When Li2Ca2Br3Cl3 [P1, No. 1] is calculated with SevenNet-0 (machine-learned potential), the mixing energy relative to LiCaCl3 and LiCaBr3 in the R3c structure is 1.917 meV/atom.